Formula & Space group & System & Theory & Remark & Result \\
\hline
Ag$_5$Pt$_3$ & R$\bar{3}$m & Au$_{Ag}$ (site 1 of 3), site fraction 1/20 & PBEsol & - & near-Fermi-level density of states (DOS, window half-width ≈ 0.4 eV) 0.440 states/eV per atom \\
Cs3ReO4 & Imm2 & - & WC & - & calculated widest DOS gap near the Fermi level E$_F$ 1.836 eV; calculated HOMO-LUMO gap 1.625 eV \\
Pd$_2$Pt$_8$Rh (001) & C2/m & 17.8 Å slab & r2SCAN & - & E$_{vac}$ − E$_F$ 5.04 eV \\
K2NaNbO4 & I-4 & (100) surface, 11.4 Å film & HSE06 & - & calculated band gap 4.64 eV \\
Ru$_2$YbSi$_2$ & - & (100) slab, approx. thickness 8 Å, Fe instead of the outermost Ru & HSE06 & doubtful & near-Fermi-level density of states (DOS, window half-width ≈ 0.2 eV) 0.241 states/eV per atom \\
ZrSc$_6$S$_8$ & Fm$\bar{3}$m & Vac$_{S}^{0}$ (5-fold site), supercell size: 30 atoms, reference: pure elements & HSE06 & doubtful: it includes the strain energy of another functional's geometry & E$_{form}$ 4.07 eV \\
Al$_3$NiCoIr & Amm2 & - & PBEsol+DMFT & - & long-time d-shell moment in the paramagnet (maximum over sites) 0.337 Bohr magnetons; instantaneous d-shell moment (maximum over sites) 1.357 Bohr magnetons \\
In4Ga2As3Sb3 & Pm & - & OFR2 & - & near-Fermi-level density of states (DOS, window half-width ≈ 0.4 eV) 0.066 states/eV per atom \\